Computed values

* oxygen interstitial near the interface between monoclinic HfO2(001) and amorphous SiO2, 5.1 Å into the monoclinic HfO2 from interface 2, bonded to 3 Hf + 1 O at charge +2, bonded to 3 Hf at charge -2: TASK (remark: one site in one model; a metastable level in HSE06; the defect moves or rebonds away from this site; the same calculation in HSE06 missed its lab check) ε(+1/0) − E_VBM (monoclinic HfO2) 0.37 eV, ε(0/-1) − E_VBM (monoclinic HfO2) 1.29 eV, ε(-1/-2) − E_VBM (monoclinic HfO2) 0.90 eV